Computed values

Formula & Case & Theory & Remark & Result \\
\hline
MoS2 6-layer with stacking sequence AbA/BcB/AbA/CaC/BcB/CaC & site order: bottom to top, uppercase = anion & rev-vdW-DF2 & not checked against measurements; this method probably binds layers somewhat too strongly & interlayer binding energy per unit area per interface 22.66 meV/Å^2 \\
EtOH adsorbed on bare amorphous Al2O3 & coverage 0.90 per nm², reacted: split into C2H5O (on Al) and H (on O), 1 O-H bond opened & HSE06-D3//r²SCAN+rVV10 & not checked against measurements; one small patch, and a learned potential made the glass; other products may be lower & reaction energy for chemisorption from the gas, with reaction at the surface (negative = exothermic) -2.23 eV \\